Compound, Symmetry, System, Functional, Remark, Result
amorphous In-Ga-Zn oxide (In:Ga:Zn = 10:1:1), -, "O atom (bonded to 3 In at 2.05 to 2.12 Å), defect-free, quenched sample 1", LAK on r2SCAN geometries, such values missed their lab check; a learned potential made the glass, nuclear quadrupole coupling constant C_Q of ¹⁷O 3.94 MHz
intermediate species in the vapor-phase ligand exchange of NbI5 with AlCl3 producing NbClI4 and AlCl2I, -, "singlet state, after bond formation but before bond cleavage", PW6B95-D3(BJ)//ωB97X-D3(BJ), not checked against measurements, 298 K enthalpy referenced to the isolated reactants -101.1 kJ mol⁻¹
amorphous Si3N4 surface with 4.3 NH2 nm⁻² and 4.3 NH nm⁻², -, "reaction N-H* + MoCl5 → N-MoCl4* + HCl at a full inhibitor layer of HCOOH (bound by HCOOH + NH2* → CHO2* + NH3; 4.3 per nm²), less one molecule per cell,, 1.16 nm² supercell", optB88-vdW//r2SCAN+rVV10, not checked against measurements; its edge-sharing tetrahedra may be unusually reactive; one patch of a glass that a learned potential made; the slab has a lower form, "transition-state energy referenced to the reactants at infinite separation -0.05 eV; ΔE‡ (from the adsorbed state) 1.29 eV; shift of the transition-state energy by the inhibitor, inhibited less uninhibited surface, each at its best site 0.97 eV; energy change of reaction from isolated reactants to adsorbed products -1.35 eV; ΔE_rxn (separated reactants → separated products) -0.90 eV"
monolayer MoS2 with 5.7 O per nm² adsorbed, -, 1.40 nm² surface cell, r2SCAN+rVV10, "a rebuilt layer, which a real surface needn't reach", broken back-bond count per simulation cell 10
solid Ga(C2H6Se)Cl3 (C2H6Se has SMILES C[Se]C), -, "molecular crystal, space group Pbcm, 4 formula units per primitive cell", rev-vdW-DF2, this method missed its lab check on differences between like compounds, zero-point energy contribution to the sublimation enthalpy -3.7 kJ mol⁻¹
"(10-10) face of wurtzite-phase ZnO, initially adsorbate-free, following hydrogen uptake of 6.0 atoms/nm²", -, 1.34 nm² surface cell, r2SCAN+rVV10, -, "q_O from Bader analysis before modification, averaged over surface O that will bond to 1 added H -1.24 e; mean Bader charge of surface O bonded to 1 added H, after modification -1.26 e; avg. O-Zn back bond length, surface before modification, intact bonds, surface O with 1 added H 1.885 Å; avg. O-Zn back bond length, modified surface, intact bonds, surface O with 1 added H 2.042 Å"
gaseous SiCl2(SH)⁻, -, "singlet, anion of: dichloro(sulfanyl)silicon", ωB97X-D3(BJ), -, ZPE 0.334 eV; ω_min (harmonic) 132 cm^-1; highest harmonic vibrational frequency 2737 cm^-1
WOF(ads) → WO(ads) + F(ads) on Si-terminated tetragonal WSi2(112), -, -, r2SCAN+rVV10//rev-vdW-DF2, the same calculation in rev-vdW-DF2 missed its lab check, activation energy (Ea) relative to the adsorbed reactant state 0.94 eV
V2GaC, P63/mmc, -, PBEsol + Boltzmann transport, the same calculation in r2SCAN missed its lab check, "phonon-limited electron mean free path at 295 K along the a axis, calculated as ρλ divided by the phonon-limited resistivity 6.80 nm; electron mean free path in the c direction at 295 K, as the ρλ product over the electron-phonon resistivity 5.54 nm; electron mean free path along [100], weighted by contribution to the current, at 295 K 7.36 nm; electron mean free path along [001], weighted by contribution to the current, at 295 K 6.03 nm"
acid dissociation [RuF2(H2O)4]⁺ ⇌ [RuF2(OH)(H2O)3] + H⁺ in water, -, -, PBE0-D3(BJ)/SMD//B3LYP-D4 with no outer waters and a literature proton hydration energy, the same calculation in ωB97M-V/SMD missed its lab check; the method's mean absolute error on like measurements is 4.1 log units, acid ionization constant (pK_a) at 25 °C 4.2
the gas-phase dissociative electron attachment e⁻ + Ge(allyl)2 → Ge(allyl) + allyl⁻, -, -, r2SCAN-D4//ωB97X-D3(BJ), not checked against measurements, 0 K thermochemical threshold energy 1.44 eV
"surface reaction CHOH_ads → CH_ads + OH_ads on CoSi2(111), Si termination", -, -, r2SCAN+rVV10//rev-vdW-DF2, not checked against measurements, reaction energy with each species adsorbed separately -0.53 eV
amorphous form of In2O3, -, "In atom (bonded to 5 O at 2.06 to 2.21 Å), pristine structure from quench run 3", HSE06 on r2SCAN geometries, "such values missed their lab check, which had only other elements; a learned potential made the glass", ¹¹⁵In NMR quadrupolar coupling parameter C_Q -239 MHz
TiN, Fm-3m, "Cl trapped at a vacancy of Ti, Cl next to 6 N and 4 Ti", DFT-r2SCAN, "rough, from a coarse k-mesh", relaxation volume 10.2 Å^3
thermal ALD of Ru on Ru(10-15) using RuCp2/O3/H2 cycles, -, "doses: 10 Pa for 2 s then 100 Pa for 10 s then 100 Pa for 10 s, with 5 s purges", a mean-field microkinetic model on r2SCAN+rVV10//rev-vdW-DF2 (worse than guessing on published processes), "this model missed its lab check; every site acts as a step edge in the model; the precursor already loosens a ligand as it lands; the model has no sink for the precursor's carbon, so any that stays limits growth", "lower bound of the atomic layer deposition temperature window, scanned over 50–400 °C 200 °C"
Ca3Ag2Al7, R-3m, after r2SCAN structural relaxation, LAK, -, "a-axis ρ₀λ figure of merit in the constant-mean-free-path approximation 13.4 ×10⁻¹⁶ Ω m²; c-axis ρ₀λ figure of merit in the constant-mean-free-path approximation 27.7 ×10⁻¹⁶ Ω m²; ρ·λ (constant-MFP model, with ρ taken as 3/Tr σ) 16.2 ×10⁻¹⁶ Ω m²"
lone O atom on a substrate-free monolayer of hexagonal BN with one vacant B site, -, at its landing spot on the sheet, RPBE-D3(0) on r2SCAN+rVV10 geometries, -, total magnetic moment μ_tot (spin contribution) 1 μ_B
amorphous Al2O3 surface at a coverage of 7.2 OH per nm², -, "Cl atom (bonded to Si; one of 2 alike) of intact adsorbed SiCl2, 0.90 nm⁻² coverage", r2SCAN on r2SCAN+rVV10 geometries, "one small patch, and a learned potential made the glass; the surface is metastable, as it has a lower form; at best metastable, as a reacted form is lower; a bond of the surface opens", Bader charge on Cl in the ground state -0.77 e; Bader charge of Cl with the core hole (hole charge included) 0.01 e; Bader electrons gained by the adsorbate upon core-hole creation (overestimates the charge transfer) 0.13; spread of initial-state Cl 2p3/2 binding-energy shifts over like sites (maximum minus minimum) 0.06 eV
YCBr, C2/m, "r2SCAN structure, axes b < a < c", HSE06 + Boltzmann transport with a constant relaxation time, "the same calculation in r2SCAN missed its lab check on Hall coefficients for a constant mean free path; without dispersion, so weakly bound layers or chains may lie too far apart; so anisotropic that a polycrystal's value can lie far from the mean; numerically unsure, as it hardly conducts in one direction", "ordinary RH at 295 K (low-field limit, directional average, negative if electron-like) -1.75 ×10⁻¹⁰ m³/C"
gaseous CH2=CF⁺, -, "singlet, cation of: 1-fluorovinyl radical", ωB97X-D3(BJ), -, ZPE 0.819 eV; ω_min (harmonic) 344 cm^-1; highest harmonic vibrational frequency 3174 cm^-1
the aqueous cleavage of the Ge-O bond of Ge(OH)F2-OGe(OH)3 (a cluster model of GeO2) by water, -, "3 further explicit waters, in pure water, associative path", ωB97M-V/C-PCM//B3LYP-D4, this method missed its lab check, "Gibbs free energy change from the separated reactants to the fourth intermediate (an adduct) at 25 °C 9.1 kJ mol⁻¹; G(TS5, Ge–O cleavage) − G(separated reactants) at 25 °C 9.2 kJ mol⁻¹; Gibbs free energy of the product complex relative to the separated reactants at 25 °C 9.9 kJ mol⁻¹"
gas-phase reaction RuCp(allyl)(CO) → Ru(allyl)(CO) + Cp, -, -, PBE0-D3(BJ), -, shortest Ru-C distance to the leaving ligand in the reactant 2.209 Å; longest Ru-C(leaving ligand) distance in the reactant geometry 2.246 Å; sum of Wiberg-Mayer bond orders to the leaving ligand 1.33; Bader charge of the leaving ligand in the reactant -0.24 e; electronic dissociation energy to unrelaxed fragments 520 kJ mol⁻¹
AlN in the sodium chloride structure with Zn occupying 18.8% of the cation positions and 6.25% of the N positions left vacant to balance the charge, -, "fully relaxed, single Al39Zn9N45 SQS", DFT (LDA), the same calculation in r2SCAN+rVV10 missed its lab check, "energy difference from the wurtzite phase, E − E_wurtzite 214.3 meV per formula unit"
reactant-complex minimum on the gas-phase potential energy surface for the addition WO2Cl2 + NH3 → WO(NH2)(OH)Cl2, -, spin-zero state, r2SCAN-D4//ωB97X-D3(BJ), not checked against measurements, 298 K enthalpy referenced to the isolated reactants -80.6 kJ mol⁻¹
missing gallium atom with 2 added H near the interface of amorphous HfO2 on amorphous InGa3Zn2O8, -, "3.0 Å deep in a-InGa3Zn2O8, measured from interface 1", DFT-HSE06, one site in one model; shallow levels aren't counted; the passivant doesn't stay bonded at the defect; includes a wider rearrangement of the stack, "stable defect charge at EF − EV = 0, with EV that of a-InGa3Zn2O8 2 e; equilibrium charge state at EF = EC in a-InGa3Zn2O8 -1 e"
entrance-channel complex of the gas-phase HfI4 + C6H5OH → Hf(OC6H5)I3 + HI reaction, -, "singlet; second reactant: a molecular model of a phenolic hydroxyl; surface modeled: an oxidised carbon mask, or a resist", ωB97M-V//ωB97X-D3(BJ), not checked against measurements, 298 K enthalpy referenced to the isolated reactants -57.1 kJ mol⁻¹
gaseous TiF3Cl⁻, -, "doublet, anion of: chlorotrifluorotitanium", ωB97X-D3(BJ), -, shortest distance from the central titanium atom to a ligand fluorine atom 1.843 Å; longest centre–ligand distance r_max(Ti–F) 1.859 Å; Ti–Cl separation 2.345 Å; narrowest Cl–Ti–F angle 105 °; widest angle at titanium between Ti–Cl and Ti–F bonds 116 °; smallest F–Ti–F bond angle 104 °
amorphous indium zinc oxide with an atomic In:Zn ratio of 5:1, -, "O atom (bonded to 4 In at 2.16 to 2.29 Å), pristine structure from quench run 2", r2SCAN with semicore states, "such values missed their lab check; a learned potential made the glass; the sign means little, as η is near 1", nuclear quadrupole coupling constant C_Q of ¹⁷O 1.47 MHz
amorphous indium zinc oxide with an atomic In:Zn ratio of 1:1, -, "Zn atom (bonded to 4 O; 2.99 Å from the defect) at an O vacancy (charge +2; the missing O was bonded to 2 In and 2 Zn; nearest metals Zn at 2.1 Å, In at 2.3 Å, In at 2.5 Å, Zn at 3.0 Å and Zn at 3.1 Å)", LAK on r2SCAN geometries, such values missed their lab check; a learned potential made the glass, ⁶⁷Zn NMR quadrupolar coupling parameter C_Q -13.1 MHz
"methylated amorphous SiO2 (a model of SiOCH), with 2.8 Si-CH3 and 1.4 OH per nm²", -, "reaction Ru(tmm)(CO)3 → Ru(tmm)(CO)2* + CO (Ru(tmm)(CO)3 = tricarbonyl(trimethylenemethane)ruthenium) at a full inhibitor layer of 1,3-dimethylimidazol-2-ylidene (bound by IMe + H* → C5H9N2*; 0.7 per nm²), 1.45 nm² cell, gas at 10 Pa", transition-state theory on HSE06-D3(BJ)//r2SCAN+rVV10, not checked against measurements; an unconfirmed saddle; one patch of a glass that a learned potential made; the slab may have a lower form; with estimated vibrations, "log10 of the net rate per site in s⁻¹ at 150 °C, ignoring competing reactions -14.7; log10 of the net rate per site in s⁻¹ at 250 °C, ignoring competing reactions -12.0; log10 of the net rate per site in s⁻¹ at 350 °C, ignoring competing reactions -10.2"
splitting of the silicon model compound SiH2(OH)-SiF3 at the Si-Si bond by HF in water, -, "microsolvated by 3 extra waters, 1 mol/L etchant, associative route", ωB97M-V/SMD//B3LYP-D4, this method missed its lab check, "electronic complexation energy (reactant complex minus separated reactants) -31.1 kJ mol⁻¹; relative electronic energy of TS1 (Si–F formation and 2 H transfers, separated reactants taken as zero) -26.7 kJ mol⁻¹; electronic energy of the first intermediate (adduct) relative to the separated reactants -45.1 kJ mol⁻¹; ΔEel(TS2, Si–Si cleavage) vs. separated reactants -32.0 kJ mol⁻¹; electronic energy change from the isolated reactants to the second intermediate (bond cleaved, center bearing a new group) -44.9 kJ mol⁻¹; electronic energy of the third transition state relative to the separated reactants (Si-O forms and H transfer) -26.3 kJ/mol"
Si-I, -, "B in an interstitial position, ground-state configuration in each charge state", DFT-HSE06, -, "relaxation volume in charge state -1 with the Fermi level at the valence band maximum 1.1 Å^3; charge-state -1 relaxation volume, Fermi level pinned to the conduction band edge 3.9 Å^3; lowest (most negative or least positive) strain derivative of the formation energy among defect orientations, (001) biaxial tension, charge state -1, Fermi level at the valence band maximum -43 meV/%; largest (most positive) strain derivative of the formation energy among defect orientations, (001) biaxial tension, charge state -1, Fermi level at the valence band maximum 9 meV/%; minimum ∂E_form/∂ε over orientations, uniaxial tension along [110] with lateral relaxation, charge state -1, Fermi level at Ev -111 meV/%; maximum strain derivative of the defect formation energy over orientations, uniaxial tension along [110], charge state -1, Fermi level at the VBM 74 meV/%"